DFT results

Calculations on intergranular diffusion of Cu along the Σ5 (310)[001] symmetrical tilt boundary in fcc Rh with DFT (r2SCAN) (remark: this method missed its lab check) yield a segregation energy, E_seg, with respect to the most stable bulk site in Rh (negative for attraction) of -0.16 eV.
With HSE06 ΔSCF on r²SCAN geometries, we obtain for the Ge–Si complex (GeY–SiY) in cubic Y2O3 (Ia-3, cubic) (charge -2, on the Y site with 6 O at 2.25 to 2.33 Å, atom: Si with 3 O at 1.65 to 1.70 Å and 1 Ge at 2.58 Å, part of the defect) (remark: such values missed their lab check; the frozen core may make Si's shifts 10 to 20% too large) a Si 2p binding energy minus that of silicon substituting for yttrium in charge state +1 of -1.85 eV.
Calculations on wurtzite GaN with 4.17% Ca and 4.17% Sn on the cation sublattice (zero stress, single Ga44Ca2Sn2N48 SQS, homogeneous polarization switching via the nonpolar h-BN-like phase) with DFT (LDA) (remark: the same calculation in r2SCAN+rVV10 missed its lab check; real films switch at far lower fields) yield a forward intrinsic coercive field (maximum-slope estimate from the switching path) of 38.6 MV/cm and an E_c,int from the path's maximum slope, backward direction of 38.2 MV/cm.
Calculations on Si-Si bond oxidation by H2O2 in water (silicon cluster model Si(OH)3-Si(SiH3)3) (1 M etchant, +3 explicit H2O, multi-step oxidation) with PBE0-D3(BJ)/SMD//B3LYP-D4 (remark: this method missed its lab check) yield a G_rel of the reactant complex (RC) at 25 °C, with the infinitely separated reactants set to zero of 11.9 kJ/mol, a free energy of the adduct intermediate relative to the isolated reactants at 25 °C of 78.1 kJ/mol, a free energy of the second transition state (formation of the Si-O bond, cleavage of the Si-Si and O-O bonds and 2 hydrogen transfers) with respect to the isolated reactants at 25 °C of 80.4 kJ/mol and a ΔG_PC relative to isolated reactants (T = 25 °C) of -482.3 kJ/mol.
With DFT (r2SCAN), we obtain for an As substitutional on O (AsO) in alpha-Ga2O3 (q = +5, As displaced from the lattice site on relaxation, similar to a vacancy–interstitial complex) a 4th shortest As···Ga contact distance among Ga atoms adjacent to As or to its initial position of 3.07 Å.
Calculations on an Ag substitutional on Ta (AgTa) in rock-salt TaC with DFT (r2SCAN) (remark: not checked against measurements) yield an isotropic elastic dipole (positive for lattice expansion) of 7.8 eV.
With r²SCAN+rVV10, we obtain for the band of the C-H stretch of CH3 bonded to N (the 2nd highest in wavenumber of 6 such; 2 modes per cell) at the reacting site after the step Hf(NMe2)4 → Hf(NMe2)3* + NMe2* on bare AlN(10-10) (supercell cross-section 0.9 nm²) (remark: the product may have lower forms) an intensity-weighted centroid of the harmonic frequencies of 3140 cm^-1, an anharmonic frequency (Morse estimate) of 3007 cm^-1 and a harmonic wavenumber with deuterium substituted for hydrogen of 2320 cm^-1.
Calculations on N on O's site next to a vacancy of O in MgO (Fm-3m) (charge 0, spin 1/2, about C2v symmetry, nucleus: Mg with 5 O at 2.02 to 2.09 Å, with the most spin, mean of 2 alike) with hybrid DFT (HSE06) (remark: the isotropic part lacks core polarization) yield a smallest-magnitude principal value of the ²⁵Mg hyperfine tensor of -12.2 MHz, an intermediate-magnitude principal value of the ²⁵Mg hyperfine tensor of -12.2 MHz and a largest-magnitude ²⁵Mg A-tensor eigenvalue of -16.9 MHz.
With DFT (r2SCAN), we obtain for an Ag substitutional on La (AgLa) in cubic La2O3 (Ia-3, cubic) (Wyckoff 24d, CN = 6 (O), d_avg = 2.45 Å) (remark: this charge state isn't settled) a minimum Ag–O interatomic distance in charge state +3 of 2.03 Å, a distance of the Ag atom from the lattice site, charge +3 of 0.90 Å, a minimum Ag–O interatomic distance in charge state 0 of 2.05 Å, a distance of the Ag atom from the lattice site, charge 0 of 0.90 Å, a minimum Ag–O interatomic distance in charge state -1 of 2.15 Å and a distance of the Ag atom from the lattice site, charge -1 of 0.67 Å.
With r²SCAN-D4//ωB97X-D3(BJ), we obtain for the homogeneous gas-phase step Cu(Me-amd) + OH ⟶ Cu(CH3NC(CH3)NCH2) + H2O, with Me-amd = N,N'-dimethylacetamidinate (Me-amd: N,N'-dimethylacetamidinate) (remark: the same calculation in ωB97M-V missed its lab check on transition metals' reaction enthalpies) a molar reaction enthalpy Δ_rH at T = 298 K of -189.1 kJ/mol.
With HSE06 on r²SCAN+rVV10 geometries, we obtain for a free-standing (010) film of 2 cation layers cut from polar orthorhombic (Pca21) ZrO2 (polar axis c, bare) (remark: not checked against measurements; it may have no barrier to the lower form; only metastable; the k-mesh can miss a band edge) a depth of the bulk conduction band minimum below the mean vacuum level of the two faces of 2.44 eV.
With rev-vdW-DF2, we obtain for the band of the N-H stretch of hydrogen-bonded NH2 bonded to Si (the higher in wavenumber of 2 such; one mode per cell) at the reacting site after the step N-HfCl(NH2)2* + NH3 → N-Hf(NH2)3* + HCl (earlier: HfCl4 binds at N-H and loses Cl as HCl, then NH3 replaces the grafted group's Cl with NH2, releasing HCl (twice)) on β-Si3N4(0001) with 6.0 NH2 and 6.0 NH per nm² (1.5 nm² cell) (remark: not checked against measurements; the product may have lower forms) an absolute IR intensity A per cell (E-field perpendicular to the surface) of 25 km/mol.
Calculations on Sc on Hf's site in HfSiO4 (I41/amd) (charge +1, spin 1, about C1 symmetry, nucleus: O with 1 Si at 1.60 Å, 1 Hf at 2.19 Å and 1 Sc at 2.29 Å, 2.73 Å from the atom with the most spin) with r²SCAN on HSE06 geometries (remark: a lower, rearranged state exists; the sign means little, as η is near 1) yield a ¹⁷O quadrupole coupling constant of 2.69 MHz.
With PBEsol + a Boltzmann size-effect model, we obtain for TaIr (Pmma) ((001) top surface, current along [010], single crystal with fully diffuse surfaces) (remark: not checked against measurements; its bulk resistivity comes from a calculation that missed its lab check; the lattice has imaginary phonons at 295 K in one or more functionals) a resistivity of a 5 nm wide square wire at 295 K of 32.9 μΩ-cm, a resistivity of a 10 nm wide square wire at 295 K of 29.1 μΩ-cm and a resistivity of a 20 nm wide square wire at 295 K of 27.1 μΩ-cm.
With HSE06 on r²SCAN geometries, we obtain for wurtzite CdSe (P63mc) with I on 6.25% of the Se sites (1.1×10²¹ cm⁻³) (periodic array of neutral dopants, at the undoped r2SCAN+rVV10 lattice, no spin-orbit coupling) (remark: this method missed its lab check) a theoretical change in E_g with doping (host-like valence edge to host-like conduction edge) of -0.094 eV.
Calculations on an O atom (bonded to 2 Zn at 1.90 Å and 1 In at 2.01 Å; 2.5 Å from the defect's centre; 0.3 Å into the amorphous InGaZnO4 from the interface) at an O vacancy (charge 0; 2.4 Å into the amorphous InGaZnO4 from the interface) in a stack of a-HfO2-coated a-InGaZnO4 with r²SCAN ΔSCF on HSE06 geometries (remark: atoms' shifts narrowly missed their lab check; one small model of the interface; includes a wider rearrangement of the stack; atoms move off their sites) yield an O 1s BE shift (reference: mean peak position inside the amorphous InGaZnO4, defect absent) of -0.64 eV.
With hybrid DFT (HSE06), we obtain for a Br substitutional on Se (BrSe) in ordered Mg0.125Zn0.875Se (F-43m, cubic) (ordered alloy, 16e site, 3Zn+1Mg neighbours, mean bond 2.47 Å, μ_i set to the pure elemental phases) (remark: not checked against measurements) an E_form (E_F at midgap) of 0.14 eV, a ground-state defect charge for E_F − E_V = E_g/2 of 1 e and a formation energy at the VBM for charge state +1 of -1.11 eV.
Calculations on the isolated Mo adatom on Os(0001) at an A step (square microfacet) with r²SCAN+rVV10 (remark: this method missed its lab check on barriers) yield a terrace migration energy for hopping, upper terrace of 0.678 eV, a barrier to adatom hopping along the ascending step edge, on the lower terrace side of 1.463 eV, a hopping barrier for interlayer transport down the step, measured from the upper-edge site of 1.045 eV, an E_ES (hopping), descent saddle relative to terrace saddle of 0.381 eV, an activation energy for step descent via the exchange mechanism, starting at the upper edge of 1.035 eV and an E_ES (exchange), descent saddle relative to terrace saddle of 0.372 eV.
Calculations on the B–Cl complex (BC–ClC) in 4H-SiC (charge-state-specific ground-state geometry) with DFT (r2SCAN) (remark: not checked against measurements) yield a defect relaxation volume in charge state +1 at E_F = E_VBM of 16.2 Å^3, a defect relaxation volume in charge state +1 at E_F = E_CBM of 16.5 Å^3, a gradient of formation energy against tensile biaxial strain, (001) plane, charge +1, p-type limit (E_F at VBM) of -448 meV/%, a strain derivative of the defect formation energy for uniaxial stress along [100] (tensile strain positive), charge state +1, E_F at the VBM, minimum over defect orientations of -180 meV/% and a maximum strain derivative of the defect formation energy over orientations, uniaxial tension along [100], charge state +1, Fermi level at the VBM of -176 meV/%.
Calculations on a Ru substitutional on Ti (RuTi) in rutile TiO2 (μ_tot(q = +3) = 1 μB, μ_tot(q = +2) = 2 μB) with hybrid DFT (HSE06) (remark: depends on the cell's size; such energies were too low in their lab check) yield a vertical emission energy for radiative electron capture at charge state +3 of 2.18 eV.
Calculations on a Cl atom (in ClF, which has no bond to the surface; bonded to F; accepting 2 H bonds from N) of reacted ClF3 (split into ClF2 (on Ti) and F (on Ti)) on NH/TiN(111) (1 ML, bulk-continuation N sites) (adsorbed at a surface density of 1.08 × 10¹⁴ per cm²) with r²SCAN ΔSCF on r²SCAN+rVV10 geometries (remark: not checked against measurements; an idealized termination; other products may be lower; a charge-transfer final state, so the main line may lie higher) yield an E_B(Cl 2p3/2) + Φ(adsorbate-free surface) − E_B(Cl 2p3/2 of Cl bonded to 3 F in gas-phase ClF3) of -11.41 eV and a final-state (FS) term of the Cl 2p3/2 CLS (ref. Cl bound to 3 F in ClF3 gas, adsorbate-free surface WF added) of -4.94 eV.
With DFT (r2SCAN), we obtain for vacancy-assisted Mg migration in Ta2AlC (P63/mmc, hexagonal) (Al-site substitutional–vacancy pair, vacancy also on the Al site) a Mg magnetic moment in the lowest-energy configuration of 0 Bohr magnetons, a ΔV_rel (ground state) of 3.0 Å^3, a shortest Mg–Ta interatomic distance in the most stable configuration of 2.88 Å and a shortest Mg–Al interatomic distance in the most stable configuration of 3.05 Å.
With rev-vdW-DF2, we obtain for the dissociation of Al(CH3)2Cl* into Al(CH3)2* and Cl* on the Al-terminated Al3Ta(110) surface precovered with 17.2 Al atoms/nm² (cell cross-section 1.4 nm^2) (remark: this method missed its lab check on clean surfaces' barriers; the clean surface was searched harder than the layer; the clean surface's value is doubtful) a difference in gas-referenced transition-state energy between the covered and clean surfaces (covered − clean) of 0.20 eV.
Calculations on SiH3SiH2SiH2 on the Si-terminated tetragonal MoSi2(112) surface at an initial F coverage of 14.5 atoms/nm² (cell cross-section 1.24 nm^2) with r²SCAN+rVV10//rev-vdW-DF2 (remark: the same calculation in rev-vdW-DF2 missed its lab check on clean surfaces; the surface itself rearranges; the layer rearranges into a higher form than its reference, and a lower one may exist; the layer has a lower arrangement that the search missed; may include a further rebuilding of the surface) yield a formation energy ΔE_f with respect to gaseous SiH4 and H2 of -0.18 eV and an adsorption energy difference from the bare surface (positive if weaker) of 0.87 eV.